Calculated properties

We ran rev-vdW-DF2 on TaCl<sub>5</sub> over Ru(0001) partly covered by a (2×2) O adlayer of one-quarter monolayer in hcp threefold hollows (undissociated, 0.99 molecules/nm²) and found that its shortest bond from adsorbate Ta to surface O is 2.02 Å.
We ran r2SCAN+rVV10 on TaCl5 adsorbed on amorphous SiO2 with 4.1 OH per nm² (coverage 0.69 per nm², intact) (remark: one small patch, and a learned potential made the glass; the surface is metastable, as it has a lower form) and found that its shortest bond from adsorbate Ta to surface O is 2.24 Å, its smallest H-acceptor separation among surface-donated O-H···Cl hydrogen bonds is 2.36 Å and its largest change in d(Ta–Cl) from the free to the adsorbed molecule is 0.096 Å.
When Ta(OMe)5 adsorbed on hydroxylated α-Al2O3(0001), with 15.3 bridging OH per nm² (coverage 0.73 per nm², intact) is calculated with r2SCAN+rVV10, the shortest bond from adsorbate Ta to surface O is 2.18 Å, the shortest donor-H-to-acceptor distance in O-H···O hydrogen bonds from the surface is 1.78 Å, the largest change in d(Ta–O) from the free to the adsorbed molecule is 0.094 Å and the largest change in d(C–O) from the free to the adsorbed molecule is 0.015 Å.